marcasite ferrous disulfide(100) surface (space group #58), 6.6 Å thick film
functional: r²SCAN
remark: doubtful
work function: 4.81 eV

Fe2Pd4SeS3 (space group #8)
functional: HSE
calculated band gap: 0.00 eV

PbCd3Se2S2 (space group #8)
functional: HSE
calculated band gap: 2.05 eV

Sc3ZrO (space group #221), neutral Sc-on-Zr antisite defect, vs. pure elements, 35 atoms/cell
functional: GGA-PBEsol
formation energy: -0.10 eV

Cu2Sn (space group #129), Cd on the Sn site, on 1 of 8 sublattice sites
functional: GGA-PBEsol
remark: doubtful
substitution energy: 0.51 eV

Zr4CoAg(110) surface (space group #123), 6.8 Å thick film
functional: r²SCAN
density of states within about 0.2 eV of the Fermi level: 1.012 states/eV per atom
spin polarisation near the Fermi level: 18.71 %
largest spin moment on one atom: 1.467 μB

ScSbNi2O6 (space group #146), Zn on the Ni site (site 2 of 2), on 1 of 8 sublattice sites
functional: HSE
calculated widest gap near the Fermi level: 4.325 eV
calculated gap between filled and empty levels: 4.325 eV
net spin moment of the cell: 2 μB
largest spin moment on one atom: 1.701 μB

niobium digermanide (space group #153)
functional: vdW-DF-cx
density of states within about 0.4 eV of the Fermi level: 0.358 states/eV per atom

Ga2AlAs3 (space group P31m)
functional: HSE
calculated widest gap near the Fermi level: 1.481 eV
calculated gap between filled and empty levels: 1.481 eV

K2TlAsCl6 (space group R3), neutral Tl interstitial, 30-atom cell
functional: HSE
remark: doubtful: the run may have ended in a false, metastable or unconverged electronic or spin state
calculated widest gap near the Fermi level: 2.171 eV
calculated gap between filled and empty levels: 0.548 eV

Ti3FeRh2(101) surface (space group #123), 11.2 Å thick film
functional: optB88-vdW
remark: doubtful: it includes the strain energy of another functional's geometry
surface energy: 2.59 J/m²

TaS5 (space group #11), 2D sheet, 2 ML
functional: DFT-LDA
remark: doubtful
work function: 5.07 eV